{"compound": "a-In–Ga–Zn–O with cation ratio In:Ga:Zn = 10:1:1", "system": "O atom (bonded to 3 In and 1 Zn; 3.96 Å from the defect) at an O vacancy (charge +2; the missing O was bonded to 4 In; nearest metals In at 2.1 Å, In at 2.2 Å, In at 2.5 Å, In at 2.7 Å and In at 3.0 Å)", "method": "HSE06 on r²SCAN geometries", "remark": "such values missed their lab check; a learned potential made the glass; includes a lasting rearrangement of the glass", "C_Q(¹⁷O) [MHz]": -2.80}
{"compound": "amorphous In-Ga oxide (In:Ga = 2:1)", "system": "O atom (bonded to 1 In and 2 Ga; 3.38 Å from the defect) at an O vacancy holding two H (charge +2; as one H on metal and a hydroxyl; the missing O was bonded to 2 In and 1 Ga; nearest metals Ga at 1.9 Å, In at 2.2 Å, In at 2.2 Å, In at 3.4 Å and In at 3.7 Å)", "method": "r2SCAN", "remark": "such values missed their lab check; a learned potential made the glass", "C_Q(¹⁷O) [MHz]": 4.25, "ηQ": 0.53}
{"compound": "amorphous Ga-Zn mixed oxide with a molar Ga-to-Zn ratio of 5:1", "system": "O atom (neighbours Ga at 1.77 Å (which has 4 O), Ga at 1.90 Å (5 O); 3.57 Å from the defect) at an O vacancy holding one H (charge -1; as H on metal; the missing O was bonded to 3 Ga; nearest metals Ga at 1.6 Å, Ga at 2.1 Å, Ga at 2.2 Å, Zn at 3.2 Å and Ga at 3.6 Å)", "method": "r2SCAN", "remark": "such values missed their lab check; a learned potential made the glass; metals trap two of the electrons", "C_Q(¹⁷O) [MHz]": -6.64, "ηQ": 0.28}
{"compound": "a-In–Ga–Zn–O with cation ratio In:Ga:Zn = 1:2:1", "system": "O atom (bonded to 3 Ga; 3.58 Å from the defect) at an O vacancy (charge 0; the missing O was bonded to 1 In and 2 Zn; nearest metals Zn at 1.6 Å, In at 1.6 Å, Zn at 1.9 Å, Ga at 3.4 Å and Ga at 3.6 Å)", "method": "HSE06 on r²SCAN geometries", "remark": "such values missed their lab check; a learned potential made the glass", "C_Q(¹⁷O) [MHz]": 4.49}
{"compound": "amorphous In-Ga oxide (In:Ga = 1:1)", "system": "O atom (bonded to 3 In; 2.47 Å from the defect) at interstitial H (charge -1; as H on metal; nearest metals In at 1.8 Å, In at 2.2 Å, In at 2.5 Å, Ga at 3.0 Å and Ga at 3.2 Å)", "method": "r2SCAN", "remark": "such values missed their lab check; a learned potential made the glass; usually not the lowest form at this charge", "C_Q(¹⁷O) [MHz]": 4.72, "ηQ": 0.41}
{"compound": "amorphous Ga-Zn mixed oxide with a molar Ga-to-Zn ratio of 1:1", "system": "O atom (bonded to 1 Ga and 2 Zn; 3.42 Å from the defect) at interstitial H (charge +1; as a hydroxyl; nearest metals Ga at 2.4 Å, Zn at 2.4 Å, Ga at 3.0 Å, Zn at 3.1 Å and Zn at 3.5 Å)", "method": "r2SCAN", "remark": "such values missed their lab check; a learned potential made the glass; the sign means little, as η is near 1", "C_Q(¹⁷O) [MHz]": 4.29, "ηQ": 0.94}
{"compound": "amorphous Ga2O3", "system": "O atom (bonded to 3 Ga; 3.61 Å from the defect) at an O vacancy holding one H (charge -1; as H on metal; the missing O was bonded to 3 Ga; nearest metals Ga at 1.6 Å, Ga at 1.9 Å, Ga at 2.1 Å, Ga at 3.2 Å and Ga at 3.4 Å)", "method": "HSE06 on r²SCAN geometries", "remark": "such values missed their lab check; a learned potential made the glass; metals trap two of the electrons", "C_Q(¹⁷O) [MHz]": 4.73}
{"compound": "a-In–Ga–Zn–O with cation ratio In:Ga:Zn = 2:3:1", "system": "O atom (bonded to 2 Ga and 1 Zn; 3.40 Å from the defect) at interstitial H (charge -1; as a hydroxyl; nearest metals Ga at 2.5 Å, In at 2.6 Å, In at 2.7 Å, In at 3.0 Å and In at 3.2 Å)", "method": "LAK on r²SCAN geometries", "remark": "such values missed their lab check; a learned potential made the glass; it may ionize in a larger cell; metals trap two of the electrons, and in HSE06 such forms are almost never as stable as charge +1", "C_Q(¹⁷O) [MHz]": -4.61}
{"compound": "a-In–Ga–Zn–O with cation ratio In:Ga:Zn = 1:1:4", "system": "O atom (bonded to 2 Ga and 2 Zn; 2.60 Å from the defect) at an O vacancy with one H 3.8 Å away (charge -1; as H on metal; the missing O was bonded to 1 In, 1 Ga and 2 Zn; the metals nearest to the vacant site are Zn at 1.6 Å, In at 1.6 Å, Zn at 2.1 Å, Zn at 2.4 Å and Ga at 2.9 Å)", "method": "r2SCAN", "remark": "such values missed their lab check; a learned potential made the glass; it may ionize in a larger cell; metals trap two of the electrons, and in HSE06 such forms are almost never as stable as charge +1", "C_Q(¹⁷O) [MHz]": 3.32, "ηQ": 0.62}
{"compound": "amorphous In-Ga-Zn oxide (In:Ga:Zn = 4:1:1)", "system": "O atom (bonded to 4 In; 3.46 Å from the defect) at interstitial H (charge -1; as a hydroxyl; nearest metals Zn at 2.4 Å, In at 2.5 Å, Zn at 2.7 Å, In at 2.8 Å and In at 3.0 Å)", "method": "LAK on r²SCAN geometries", "remark": "such values missed their lab check; a learned potential made the glass; it may ionize in a larger cell; metals trap two of the electrons, and in HSE06 such forms are almost never as stable as charge +1; the sign means little, as η is near 1", "C_Q(¹⁷O) [MHz]": -1.75}
{"compound": "a-InGaZnO4 cooled at a rate of 3 × 10¹² K/s", "system": "O atom (bonded to 2 In and 2 Zn; 3.01 Å from the defect) at interstitial H (charge -1; as a hydroxyl; nearest metals Zn at 2.5 Å, In at 2.6 Å, In at 2.7 Å, In at 2.7 Å and In at 2.7 Å)", "method": "HSE06 on r²SCAN geometries", "remark": "such values missed their lab check; a learned potential made the glass; metals trap two of the electrons, and in HSE06 such forms are almost never as stable as charge +1; includes a lasting rearrangement of the glass", "C_Q(¹⁷O) [MHz]": -1.38}
{"compound": "a-In–Ga–Zn–O with cation ratio In:Ga:Zn = 2:1:3", "system": "O atom (bonded to 1 In and 3 Zn at 2.02 to 2.26 Å), undefected host, quenched structure no. 5", "method": "r²SCAN with semicore states", "remark": "such values missed their lab check; a learned potential made the glass", "C_Q(¹⁷O) [MHz]": 2.53}
{"compound": "amorphous In2O3", "system": "O atom (bonded to 4 In; 3.59 Å from the defect) at an O vacancy holding two H (charge +2; as one H on metal and a hydroxyl; the missing O was bonded to 4 In; nearest metals In at 2.0 Å, In at 2.3 Å, In at 2.4 Å, In at 2.9 Å and In at 4.0 Å)", "method": "HSE06 on r²SCAN geometries", "remark": "such values missed their lab check; a learned potential made the glass", "C_Q(¹⁷O) [MHz]": 2.36}
{"compound": "amorphous In-Ga mixed oxide with a molar In-to-Ga ratio of 1:2", "system": "O atom (bonded to 2 In and 2 Ga; 3.09 Å from the defect) at interstitial H (charge -1; as H on metal; nearest metals Ga at 1.7 Å, Ga at 1.9 Å, In at 3.3 Å, Ga at 3.4 Å and Ga at 3.4 Å)", "method": "r2SCAN", "remark": "such values missed their lab check; a learned potential made the glass; usually not the lowest form at this charge", "C_Q(¹⁷O) [MHz]": -3.56, "ηQ": 0.78}
{"compound": "amorphous Ga-Zn mixed oxide with a molar Ga-to-Zn ratio of 2:1", "system": "O atom (bonded to 2 Ga and 1 Zn; 3.19 Å from the defect) at an O vacancy (charge +2; the missing O was bonded to 2 Ga and 1 Zn; nearest metals Ga at 1.9 Å, Ga at 2.0 Å, Zn at 2.0 Å, Zn at 3.2 Å and Ga at 3.3 Å)", "method": "r2SCAN", "remark": "such values missed their lab check; a learned potential made the glass; includes a lasting rearrangement of the glass", "C_Q(¹⁷O) [MHz]": 4.94, "ηQ": 0.14}
{"compound": "a-In–Ga–Zn–O with cation ratio In:Ga:Zn = 3:1:2", "system": "O atom (bonded to 3 In and 1 Ga; 3.87 Å from the defect) at an O vacancy (charge +2; the missing O was bonded to 2 In, 1 Ga and 1 Zn; nearest metals In at 2.0 Å, Ga at 2.1 Å, In at 2.6 Å, Zn at 2.8 Å and Zn at 3.2 Å)", "method": "HSE06 on r²SCAN geometries", "remark": "such values missed their lab check; a learned potential made the glass; includes a lasting rearrangement of the glass; the sign means little, as η is near 1", "C_Q(¹⁷O) [MHz]": 3.26}
{"compound": "a-In–Ga–Zn–O with cation ratio In:Ga:Zn = 2:1:2", "system": "O atom (bonded to 1 In, 1 Ga and 1 Zn; 3.03 Å from the defect) at interstitial H (charge +1; as a hydroxyl; nearest metals Ga at 2.4 Å, Zn at 2.4 Å, Ga at 2.9 Å, Zn at 3.0 Å and In at 3.3 Å)", "method": "LAK on r²SCAN geometries", "remark": "such values missed their lab check; a learned potential made the glass", "C_Q(¹⁷O) [MHz]": -3.35}
{"compound": "amorphous In-Ga mixed oxide with a molar In-to-Ga ratio of 1:5", "system": "O atom (bonded to 1 In and 2 Ga at 1.89 to 2.18 Å), undefected host, quenched structure no. 4", "method": "LAK on r²SCAN geometries", "remark": "such values missed their lab check; a learned potential made the glass", "C_Q(¹⁷O) [MHz]": 4.80}
{"compound": "amorphous In-Zn mixed oxide with a molar In-to-Zn ratio of 5:1", "system": "O atom (bonded to 3 In at 2.09 to 2.10 Å), undefected host, quenched structure no. 3", "method": "LAK on r²SCAN geometries", "remark": "such values missed their lab check; a learned potential made the glass", "C_Q(¹⁷O) [MHz]": 4.62}
{"compound": "a-In–Ga–Zn–O with cation ratio In:Ga:Zn = 3:2:1", "system": "O atom (bonded to 4 In at 2.15 to 2.30 Å), undefected host, quenched structure no. 7", "method": "LAK on r²SCAN geometries", "remark": "such values missed their lab check; a learned potential made the glass", "C_Q(¹⁷O) [MHz]": -2.32}
{"compound": "a-In–Ga–Zn–O with cation ratio In:Ga:Zn = 1:3:6", "system": "O atom (bonded to 2 Ga and 1 Zn; 3.08 Å from the defect) (the higher in coupling of 2 such) at an O vacancy (charge +2; the missing O was bonded to 1 Ga and 3 Zn; nearest metals Ga at 2.0 Å, Zn at 2.1 Å, Zn at 2.7 Å, Zn at 2.8 Å and Ga at 3.4 Å)", "method": "LAK on r²SCAN geometries", "remark": "such values missed their lab check; a learned potential made the glass", "C_Q(¹⁷O) [MHz]": 5.27}
{"compound": "a-In–Ga–Zn–O with cation ratio In:Ga:Zn = 1:3:2", "system": "O atom (bonded to 1 In, 1 Ga and 2 Zn; 3.93 Å from the defect) at interstitial H (charge +1; as a hydroxyl; nearest metals Ga at 2.3 Å, Zn at 2.4 Å, Zn at 2.4 Å, Ga at 2.7 Å and Zn at 2.7 Å)", "method": "LAK on r²SCAN geometries", "remark": "such values missed their lab check; a learned potential made the glass", "C_Q(¹⁷O) [MHz]": -1.95}
{"compound": "amorphous In-Zn oxide (In:Zn = 2:1)", "system": "O atom (bonded to 2 In and 1 Zn; 2.72 Å from the defect) at interstitial H (charge -1; as H on metal; nearest metals In at 1.8 Å, In at 2.0 Å, Zn at 2.9 Å, Zn at 3.1 Å and In at 3.4 Å)", "method": "r2SCAN", "remark": "such values missed their lab check; a learned potential made the glass; usually not the lowest form at this charge", "C_Q(¹⁷O) [MHz]": 6.22, "ηQ": 0.45}
{"compound": "amorphous In-Zn oxide (In:Zn = 1:5)", "system": "O atom (bonded to 1 In and 3 Zn; 2.28 Å from the defect) at interstitial H (charge +1; as a hydroxyl; nearest metals Zn at 2.4 Å, Zn at 2.4 Å, Zn at 2.5 Å, Zn at 2.8 Å and Zn at 2.8 Å)", "method": "r2SCAN", "remark": "such values missed their lab check; a learned potential made the glass", "C_Q(¹⁷O) [MHz]": -2.84, "ηQ": 0.24}